CrRe3B2 in Fmm2, #42 | r2SCAN meta-GGA | volume per atom: 11 Å3/atom
BeMnCl4 in I-42m, #121 | r²SCAN+U | volume per atom: 27 Å3/atom
Sr2HfTiO6 in P21 | r2SCAN meta-GGA | volume per atom: 13 Å3/atom
CoVO3 in Pnma, #62 | r2SCAN meta-GGA | crystal density: 5.15 g/cm³ | energy relative to the most stable decomposition products: 8 meV per atom | cohesive energy (E_coh): 5.64 eV per atom